When monoclinic LaGdO3 in P2/c is calculated with HISS, the effective mass of electrons is 1.02 m_e.
We ran PBEsol on rhombohedral LaTlSeTe in R3m and found that its effective mass of electrons is 0.92 m_e.
We ran TM on O1-NiO2 (+2.25% shear strain between [11-20] and [1-100]) (remark: doubtful) and found that its effective mass of electrons is 0.85 m_e.
We ran rVV10 on monoclinic Si2H7NS in Cc and found that its effective mass of electrons is 0.58 m_e.
When K3NbSe2Te2 in Fmm2 is calculated with PBEsol, the effective mass of electrons is 0.93 m_e.
When triclinic C32H30O8S2 in P-1 (at 0.5 GPa) is calculated with PBEsol+D3(BJ) (remark: doubtful: the result may have an error that comes from the set-up or the analysis), the effective mass of electrons is 4.14 m_e.
We ran PBEsol on monoclinic AgAuCaO2 in C2/c and found that its effective mass of electrons is 1.11 m_e.
We ran HSE06+D3(BJ) on C8H14O4 in P1 (+1% biaxial strain in the (010) plane, other dimensions held) (remark: doubtful) and found that its effective mass of electrons is 6.32 m_e.
When Li2HgGeS2Se2 in Fmm2 (-1% biaxial strain in the (001) plane) is calculated with HSE06, the effective mass of electrons is 0.20 m_e.
We ran LDA+SOC on cubic Rb2PdH6 in Fm-3m (+0.5% biaxial strain in the (001) plane) (remark: doubtful) and found that its effective mass of electrons is 0.68 m_e.
When trigonal SrPbTeO6 in P312 is calculated with r2SCAN, the effective mass of electrons is 0.44 m_e.
We ran mBEEF on monoclinic Ca2BiNbO6 in C2/m (-2% uniaxial strain along [010]) and found that its effective mass of electrons is 0.48 m_e.
When orthorhombic InGa2Sc3N6 in Amm2 (-1% biaxial strain in the (001) plane) is calculated with PBEsol, the effective mass of electrons is 0.11 m_e.
When high-pressure clinoenstatite (MgSiO3) in C2/c (+2% biaxial strain in the (100) plane, other dimensions held) is calculated with PBEsol, the effective mass of electrons is 0.40 m_e.
When trigonal Al2TeO6 in P-31m (-3% biaxial strain in the (11-20) plane) is calculated with HSE06, the effective mass of electrons is 0.38 m_e.
When triclinic Cu4ZnCdSi2S4Se4 in P1 (-1% uniaxial strain along [010]) is calculated with r2SCAN, the effective mass of electrons is 0.18 m_e.
We ran PBEsol on monoclinic Ag2SiTe3 in Cc (remark: doubtful: the gap is so narrow that the bands may be inverted) and found that its effective mass of electrons is 0.05 m_e.
We ran PBEsol on sinoite (Si2N2O) (+2.4% shear strain between [100] and [010]) and found that its effective mass of electrons is 0.46 m_e.
When triclinic C10H8ClNO2S in P-1 is calculated with HISS (remark: doubtful), the effective mass of electrons is 3.76 m_e.
We ran MS2 on Co2Si-type Sr2Ge (on the lattice of Sr2Si) and found that its effective mass of electrons is 0.24 m_e.
We ran PBEsol on Sr2YBiO2Te3 in Cm (-2.4% biaxial strain in the (001) plane) and found that its effective mass of electrons is 0.54 m_e.
When monoclinic K6Fe2O5 in Cm is calculated with r2SCAN, the effective mass of electrons is 0.94 m_e.
We ran HSE06 on cubic Ag2HfSeO6 in Fm-3m (on the lattice of Ag2HfTeO6) and found that its effective mass of electrons is 0.30 m_e.
When trigonal CaCd3Se2Te2 in P3m1 is calculated with PBEsol, the effective mass of electrons is 0.11 m_e.
When orthorhombic InAlPAs in Pmm2 is calculated with AM05, the effective mass of electrons is 0.11 m_e.
When rhombohedral Sr2BiI in R-3m is calculated with r2SCAN, the effective mass of electrons is 0.39 m_e.
We ran MS0 on cubic Kr in Fm-3m (at 2 GPa) and found that its effective mass of electrons is 0.43 m_e. Experiment gives Kr (solid, Fm-3m) at ambient pressure an electron mass of 0.5 m_e (from Wannier series of methyl iodide impurity, impurity absorption spectra).
We ran PBEsol on rhombohedral SrAsH in R3m (+1.5% biaxial strain in the (0001) plane) and found that its effective mass of electrons is 0.36 m_e.
We ran rev-vdW-DF2 on monoclinic MgHg2S2Se in C2 (remark: doubtful) and found that its effective mass of electrons is 0.36 m_e.
We ran r2SCAN+rVV10 on rhombohedral Cd2AlIn3Se8 in R-3m and found that its effective mass of electrons is 0.08 m_e.
We ran PBEsol on monoclinic Hg2Be3Se3Te2 in Cm (+1% uniaxial strain along [010]) and found that its effective mass of electrons is 0.12 m_e.
When Mg4SiGe3P2As6 in P1 (+1.5% uniaxial strain along [001]) is calculated with r2SCAN, the effective mass of electrons is 0.30 m_e.